DFT results

[transition-state theory on ωB97M-V//r²SCAN+rVV10] a-SiO2 with a surface OH coverage of 4.1 per nm², tetrakis(dimethylamido)hafnium adsorbed on a full inhibitor layer of butylphosphonic acid (bound by BuPO3H2 + OH* → PC4H10O3* + H2O; 3.4 per nm²), less one molecule per cell,, 1.45 nm² supercell (remark: not checked against measurements; one patch of a glass that a learned potential made; the slab has a lower form; with estimated vibrations): Arrhenius activation energy of molecular desorption (250 °C) = 1.43 eV, log10 of the rate constant of molecular desorption in s⁻¹ (150 °C) = 5.3, log10 of the rate constant of molecular desorption in s⁻¹ (250 °C) = 8.5, log10 of the rate constant of molecular desorption in s⁻¹ (350 °C) = 10.7
[transition-state theory on HSE06-D3(BJ)//r²SCAN+rVV10] a-Si3N4 surface bearing 4.3 NH2 groups and 4.3 NH groups per nm², tricarbonyl(trimethylenemethane)ruthenium adsorbed on a full inhibitor layer of benzotriazole (bound by benzotriazole + NH2* → C6H4N3* + NH3; 3.4 per nm²), less one molecule per cell,, 1.16 nm² supercell (remark: not checked against measurements; one patch of a glass that a learned potential made; the slab has a lower form; with estimated vibrations): Arrhenius activation energy of molecular desorption (250 °C) = 0.63 eV, log10 of the rate constant of molecular desorption in s⁻¹ (150 °C) = 10.0, log10 of the rate constant of molecular desorption in s⁻¹ (250 °C) = 11.5, log10 of the rate constant of molecular desorption in s⁻¹ (350 °C) = 12.4
[transition-state theory on optB88-vdW//r²SCAN+rVV10] amorphous HfO2 with 6.7 OH per nm², tetrakis(tert-butoxo)hafnium adsorbed on a full inhibitor layer of ethanol (bound by EtOH + OH* → C2H5O* + H2O; 5.9 per nm²), 1.19 nm² cell (remark: not checked against measurements; crowded by its periodic images; one patch of a glass that a learned potential made; with estimated vibrations): Arrhenius activation energy of molecular desorption (250 °C) = 1.34 eV, log10 of the rate constant of molecular desorption in s⁻¹ (150 °C) = 4.8, log10 of the rate constant of molecular desorption in s⁻¹ (250 °C) = 7.9, log10 of the rate constant of molecular desorption in s⁻¹ (350 °C) = 10.0
[transition-state theory on rev-vdW-DF2//r²SCAN+rVV10] clean Ru(0001), tetrakis(tert-butoxo)hafnium adsorbed, 1.57 nm² supercell (remark: this method missed its lab check on desorption): Arrhenius activation energy of molecular desorption (250 °C) = 2.15 eV, log10 of the rate constant of molecular desorption in s⁻¹ (150 °C) = -3.0, log10 of the rate constant of molecular desorption in s⁻¹ (250 °C) = 2.0, log10 of the rate constant of molecular desorption in s⁻¹ (350 °C) = 5.3, log10 of the rate constant of molecular desorption in s⁻¹ (450 °C) = 7.6